Formula & Symmetry & Case & Theory & DOS within ~0.4 eV of EF [states/eV per atom] \\
\hline
Pd₁₂Bi₁₁AsSb₄ & #1 & - & rev-vdW-DF2 & 0.471 \\
CuLi₄ & #87 & - & WC & 0.388 \\
WMo₁₅ & #65 & - & PBEsol & 0.650 \\
MgHf4In5 & P4/mmm & neutral O interstitial, 40-atom cell & OFR2 & 0.531 \\